## NbTa2Ge2Si4 (C222)
DFT-PBEsol results
B0: 183 GPa

## LiMgZrAu (F-43m)
DFT-PBEsol results
B0: 94 GPa